tetragonal HgPr₂O₂ (space group No. 139) / r2SCAN / density 7.93 g/cm³ / energy above competing phases 5 meV/atom / states at Fermi level 0.29 per eV per atom
tetragonal GaIn₄AgSe₈ (space group No. 111) / HSE06 / calculated least direct gap 1.38 eV / calculated band gap with spin-orbit coupling 1.28 eV
Y12Co5Ga (space group Immm), neutral Y vacancy, Y-rich / r2SCAN / formation energy 2.28 eV
rhombohedral Nb₂Mg₃O₈ (space group No. 166) / r2SCAN / shear modulus 60 GPa / Young's modulus 155 GPa
monoclinic Ag₂₄Sb₇AsS₃₂ (space group No. 8) / r2SCANh / calculated band gap 1.25 eV
cubic TlLiRb₂Cl₆ (space group No. 225) / r2SCAN+rVV10 / calculated band gap 2.11 eV
cubic ordered InSb₀.₁₂₅As₀.₈₇₅ (space group No. 216), Hᵢ defect / the study of a defect (r2SCAN+rVV10, against HSE06's band edges) / defect's formation energy in mid-gap, under the growth that favours it 1.47 eV
Ti2ZnGe3 (space group Amm2) / r2SCAN / density 6.69 g/cm³ / energy above competing phases 46 meV/atom / cohesive energy 4.14 eV/atom / states at Fermi level 0.47 per eV per atom
triclinic Zr₈ZnPb₇O₂₄ (space group No. 1) / B3LYP / calculated band gap 4.56 eV
orthorhombic strontium thorate (SrThO₃) (space group No. 62) / r2SCAN / formation energy -3.63 eV per atom
BiSbTeSe2 (space group R3m) / r2SCAN+rVV10 / step in the vacuum level across a free layer 0.64 eV
tetragonal InNaGeSe₄ (space group No. 82) / r2SCAN+rVV10, without spin-orbit coupling, averaged at 300 K, over all directions / mean hole mass 1.63 mₑ
monoclinic terbium tantalate (TbTaO₄) (space group No. 13) / HSE06 / volume 12.4 Å³ per atom
Zr4RhCu (space group P4/mmm), (110) surface / r2SCAN / adsorption energy of H by r2SCAN -1.001 eV
monoclinic SnZnCu₂Te₂Se₂(311̄) slab (space group No. 5) / r2SCAN+rVV10 / surface energy 0.52 J/m²
orthorhombic MnTaB₃(131) slab (space group No. 63), NM calculation / r2SCAN / work function 4.67 eV
Rb-microcline (AlRbSi₃O₈) / G0W0@r2SCAN / calculated band gap by G0W0 8.67 eV
Ni3Si (space group Pm-3m) / r2SCAN / shear modulus 117 GPa / Young's modulus 302 GPa; vs experiment: Young's modulus 139.3 GPa
tetragonal GaCd₂LiTe₄ (space group No. 82) / r2SCAN+rVV10 / magnetic moment 0.00 μB per atom
tetragonal lithium calcium germanate (Li₂CaGeO₄) (space group No. 121) / r2SCAN / magnetic moment 0.00 μB per atom
Na2La2Ti3O10 (space group I4/mmm) / r2SCAN / bulk modulus 135 GPa
Sc2Ge2O7 (space group P21/m), (101) surface / r2SCAN+rVV10 / ionization energy 7.45 eV
bixbyite-type vanadium sesquioxide / HSE06 / magnetic moment 0.00 μB per atom
monoclinic Zn₅₆Mg₇BaO₆₄ (space group No. 8) / r2SCAN / volume 11.9 Å³ per atom
monoclinic GaIn₂Ag₈ (space group No. 12) / r2SCAN / adsorption energy of H2O by r2SCAN -0.16 eV / adsorption energy of NH3 by r2SCAN -0.48 eV / adsorption energy of H2O less that of NH3 by r2SCAN 0.316 eV
rhombohedral Mn₄TlS₈ (space group No. 166) / r2SCAN (remark: the magnetic order is undecided) / magnetic moment 1.00 μB per atom
Li2OsO4 (space group P-1) / HSE06 / calculated band gap 1.89 eV
triclinic Al₁₅Ag₁₆BSe₈S₂₄ (space group No. 1) / r2SCANh / volume 21.6 Å³ per atom
tetragonal Co₄HfGe₂ (space group No. 136) / r2SCAN / formation energy -0.25 eV per atom
monoclinic Zr₈Mo₁₅O₆₄Se (space group No. 8) / rev-vdW-DF2 / volume 15.9 Å³ per atom
tetragonal zinc cyanamide (ZnCN₂) (space group No. 122), (110)-oriented surface / r2SCAN / surface energy 0.41 J/m²
orthorhombic V₃Zr₂Si₄ (space group No. 62) / r2SCAN / volume 14.9 Å³ per atom